DFT results

When PdPt$_3$Se$_8$ (No. 166) is calculated with r2SCAN+rVV10, the interband ε$_2$ at 3 eV is 17 and the interband ε$_2$ at 5 eV is 3.7.
When Ca$_5$In$_2$P$_6$ (No. 55) is calculated with DFT-r2SCAN, the Pugh's ratio B/G is 1.54, the speed of longitudinal sound waves is 5.68 km/s, the transverse acoustic velocity is 3.36 km/s, the Debye-averaged speed of sound is 3.72 km/s, the Debye temperature T$_D$ is 387 K and the minimum lattice thermal conductivity is 0.84 W m⁻¹ K⁻¹.
We ran DFT-r2SCAN on La$_2$Cu$_2$In (No. 127) and found that its calculated bandgap energy is 0.00 eV.
When PdSbO4 (P2/c) is calculated with DFT-r2SCAN, the ΔH$_f$ is -1.01 eV/atom.
We ran DFT-r2SCAN on PdAuZn$_4$ (No. 12) and found that its reflectivity for light of wavelength 450 nm is 56 %, its reflectivity for light of wavelength 550 nm is 66 %, its reflectivity for light of wavelength 633 nm is 74 % and its reflectivity for light of wavelength 650 nm is 74 %.
When VPd$_8$Cu$_2$ (No. 12) is calculated with DFT-r2SCAN, the V 3d orbital occupancy per atom is 3.6, the mean energy of the filled vanadium 3d states measured from the Fermi level is -2.17 eV, the Pd 4d orbital occupancy per atom is 9.3, the mean energy of the filled palladium 4d states measured from the Fermi level is -2.82 eV, the Cu 3d orbital occupancy per atom is 9.8 and the mean energy of the filled copper 3d states measured from the Fermi level is -2.13 eV.
We ran r2SCAN+rVV10 on ytterbium(III) sulfide (No. 206) and found that its local magnetic moment on S is 0.07 μ_B.
We ran DFT-r2SCAN on PdGa$_2$Sn (No. 11) and found that its unscreened intraband plasma energy is 6.61 eV, its smallest principal Drude plasma energy ħω_p is 5.94 eV, its lowest plasmon energy is 14.16 eV, its −ε′/ε″ (633 nm) is 0.61, its total solar absorptance of an opaque surface is 26 % and its light transmittance τ$_v$ of a 10 nm layer is 14 %.
We ran r2SCAN+U+rVV10 shifted to the HSE06 gap on Mn$_3$Ga$_2$Cl$_8$ (No. 12) and found that its direct absorption edge (α = 1 μm⁻¹) is 4.50 eV, its calculated blueshift of the absorption onset from the bandgap is 0.13 eV, its direct absorption edge (α = 10 μm⁻¹) is 4.74 eV, its direct contribution to the absorption coefficient at 589 nm is 0.00 per μm and its ideal solar conversion efficiency of a 0.5 micron thick PV cell without phonon-assisted absorption is 0.0 %.
We ran DFT-r2SCAN on Ni$_6$AuZnN$_2$ (No. 225) and found that its mean atoms-in-molecules (AIM) charge on Ni is 0.45 e, its mean atoms-in-molecules (AIM) charge on Au is -0.55 e, its mean atoms-in-molecules (AIM) charge on Zn is 0.29 e and its mean atoms-in-molecules (AIM) charge on N is -1.22 e.
We ran r2SCAN+rVV10 on Ba$_7$Al$_4$Bi$_9$ (No. 59) and found that its Ba 5p orbital occupancy per atom is 6.0, its mean energy of the filled barium 5p states measured from the Fermi level is -14.23 eV, its Al 3p orbital occupancy per atom is 2.1, its Bi 6s orbital occupancy per atom is 1.7, its mean energy of the filled bismuth 6s states measured from the Fermi level is -10.73 eV and its Bi 6p orbital occupancy per atom is 4.2.
When KNa$_3$TiO$_4$ (No. 2) is calculated with DFT-r2SCAN, the K 3p orbital occupancy per atom is 6.0, the potassium 3p band centre (filled states only, valence band top at zero) is -12.34 eV, the Ti 3d orbital occupancy per atom is 2.2, the titanium 3d band centre (filled states only, valence band top at zero) is -1.75 eV, the O 2p orbital occupancy per atom is 5.1 and the oxygen 2p band centre (filled states only, valence band top at zero) is -1.07 eV.
We ran DFT-r2SCAN on Ag4SbSe (P4/mmm) and found that its Se 4p orbital occupancy per atom is 4.9 and its mean energy of the filled selenium 4p states measured from the Fermi level is -3.46 eV.
We ran DFT-r2SCAN on CuZnAs (No. 186) and found that its d$_{NN}$(Cu–As) is 2.41 angstrom and its d$_{NN}$(Zn–As) is 2.43 angstrom.
When HgBeSe$_2$ (No. 33) is calculated with DFT-HSE06, the calculated bandgap energy is 1.92 eV.
When K$_3$CeU$_2$O$_9$ (No. 156) is calculated with r2SCAN+U, the total spin magnetic moment with spin-orbit coupling is 0.94 μB per formula unit.